Computed values

Task: estimate the r2SCAN on r2SCAN+rVV10 geometries result for a surface Hf atom (bonded to 4 O and 4 F; 2.4 Å below the adsorbate-free surface's top heavy atom) beside reacted AlMe3 (split into CH3Al (on F) and C2H6 (with no bond to the surface)) on monoclinic HfO2 (-111) surface after fluorination (18.3 × 10¹⁴ F atoms/cm²) (surface coverage 0.76 nm⁻²) (remark: the surface is metastable, as it has a lower form; other products may be lower).
Answer: Bader atomic charge q(Hf) in the electronic ground state 2.27 e